formula & case & method & remark & result \\
\hline
monoclinic HfO$_2$ & interstitial N, μ$_{tot}$(q = +1) = 0 μB, μ$_{tot}$(q = 0) = 1 μB, q = 0 in a metastable atomic configuration & HSE06 + one-dimensional multiphonon theory & depends on the cell's size; from an extrapolated curve; near or past the s-wave limit, so it only shows fast capture; such values missed their lab check badly, and real capture can be far faster & direct MPE electron capture cross section at 300 K (initial charge +1) 4.9e-14 cm²; direct MPE electron capture cross section at 150 K (initial charge +1) 3.4e-14 cm²; direct MPE electron capture cross section at 450 K (initial charge +1) 6.2e-14 cm²; electron capture coefficient C$_n$ at 300 K by direct multiphonon capture, initial charge state +1 4.5e-07 cm³/s; E$_a$ of the electron capture cross section around 300 K, defect initially in charge state +1 0.02 eV \\
4H-SiC & Si-on-C antisite defect, k configuration on the C sublattice, M(q = +1) = 1 μ_B, M(q = 0) = 0 μ_B & HSE06 + one-dimensional multiphonon theory & near or past the s-wave limit, so it only shows fast capture; such values missed their lab check badly, and real capture can be far faster & hole-capture cross section of the 0 charge state at 300 K, direct multiphonon process 3.8e-14 cm²; hole-capture cross section of the 0 charge state at 150 K, direct multiphonon process 5.6e-14 cm²; hole-capture cross section of the 0 charge state at 450 K, direct multiphonon process 3e-14 cm²; direct multiphonon hole capture coefficient at 300 K for the defect in charge state 0 3.5e-07 cm³/s; activation energy of the hole capture cross section near 300 K for charge state 0 -0.02 eV \\